Within r2SCAN meta-GGA, the (210) surface of Ba2YMoO6 (Fm-3m) is found to have a surface energy γ of 1.17 J m-2.
orthorhombic trichromium dicarbide (Pnma, #62) was studied in r2SCAN meta-GGA, where its ρ equals 6.71 g/cm³, its cohesive energy Ec equals 5.14 eV/atom and its DOS at EF equals 0.471 per eV per atom. In the lab, it shows a density of 6.66 g/cm³ (orthorhombic, theoretical (fully dense)) and a cohesive energy of 5.59 eV per atom (from measured formation heat and elemental cohesive energies).
Within GGA-PBEsol, cubic NaRh4As12 (Im-3, #204) is found to have a formation energy from the elements of -0.47 eV/atom.
Ca7GaRu16O48 (P-31m) was studied in r2SCAN meta-GGA (remark: the magnetic order is undecided), where its net spin moment equals 0.00 μB per atom.
schafarzikite-type zinc antimonite was studied in HSE06 hybrid DFT, where its calculated band gap Eg equals 3.65 eV.
Within a constant relaxation time in r2SCAN with spin-orbit coupling, Tl2CdSiTe4 (I-42m) (temperature: 300, doping: 20) is found to have a thermopower at 300 K for electron doping of 10²⁰ cm⁻³ within the constant scattering time approximation of -112 uV/K and a S (p-type, 10²⁰ cm⁻³, 300 K, constant τ) of 92 uV/K.
Within r2SCAN meta-GGA, rhombohedral La2BiTe (R-3m, #166) is found to have a ρ of 7.16 g/cm³, an energy above the lowest-energy combination of other phases of -1 meV per atom, a cohesive energy Ec of 4.70 eV/atom and a DOS at EF of 0.48 per eV per atom.
Within r2SCAN meta-GGA, triclinic Zr3Mn2Ni4 (P-1, #2) is found to have a ρ of 7.78 g/cm³, an energy above the lowest-energy combination of other phases of 33 meV per atom, a cohesive energy Ec of 5.02 eV/atom and a DOS at EF of 0.82 per eV per atom.
Within r2SCAN meta-GGA, Ti3CSb (Cmcm) (face: (0 1 0), rich: Sb) is found to have a surface energy of the most stable (010) termination in the Sb-rich limit of 0.47 J m-2 and a WF of the (010) termination with the lowest surface energy at the Sb-rich chemical potential limit of 4.80 eV.
Within GGA-PBEsol, a (02-1)-oriented triclinic Ni7PdSi8 surface (P-1, #2) (treated as non-magnetic) is found to have a surface energy γ of 1.95 J m-2.
orthorhombic PdAg2Se (Cmcm, #63) was studied in r2SCAN meta-GGA, where its formation energy from the elements equals -0.16 eV/atom.
monoclinic BaSrIr (P2_1/m, #11) was studied in r2SCAN+rVV10 (remark: the magnetic order is undecided), where its max. atomic moment equals 0.08 μ_B, its net magnetization equals 0.03 T and its Fermi-level spin polarization magnitude equals 22 %.
cubic YSc3O6 (Ia-3, #206) was studied in r2SCAN+rVV10, where its shear elastic modulus equals 80 GPa and its E equals 208 GPa.
tetragonal Li2CaTiO4 (I-42m, #121) was studied in HSE06 hybrid DFT, where its net spin moment equals 0.00 μB per atom.
Within r2SCAN meta-GGA, orthorhombic SrCaRu2O6 (Pmc2_1, #26) is found to have a shear elastic modulus of 82 GPa and an E of 215 GPa.
monoclinic KCu3S2 (C2/m, #12) was studied in r2SCAN meta-GGA, where its ρ equals 4.58 g/cm³, its energy above the lowest-energy combination of other phases equals 23 meV per atom and its cohesive energy Ec equals 3.65 eV/atom. Measurements on it find a density of 4.46 g/cm³ (CsAg3S2 type, X-ray density, X-ray diffraction).
SmIr3P (I4mm) was studied in r2SCAN meta-GGA, where its formation energy from the elements equals -0.87 eV/atom.
monoclinic Ho4Te3S4 (C2/m, #12) was studied in r2SCAN+rVV10, where its ρ equals 6.58 g/cm³ and its energy above the lowest-energy combination of other phases equals -4 meV per atom.
a (111)-oriented AuCu3-type lanthanum tristannide surface (slab: large) was studied in r2SCAN meta-GGA, where its adsorption energy E_ads of O at the r2SCAN level equals -0.145 eV.
orthorhombic Sr3Hf2O7 (Ccce, #68) was studied in evGW0, where its calculated band gap Eg equals 6.45 eV.
Within r2SCAN meta-GGA, orthorhombic Y4CoCu3 (Pmm2, #25) is found to have a calculated band gap Eg of 0.00 eV.
Within r2SCAN meta-GGA, a (011)-oriented monoclinic GaSi3C3N surface (Pm, #6) (remark: may be polar) is found to have a surface energy γ of 2.51 J m-2.
Within a search for other structures (r2SCAN, from learned potentials' guesses), monoclinic Hf3TiN (C2/m, #12) is found to have an energy above this phase of the most stable alternative polymorph from a structure search of -53 meV per atom.
The (110) surface of Zr2CN (P4/mmm) was studied in r2SCAN meta-GGA, where its workfunction equals 2.86 eV.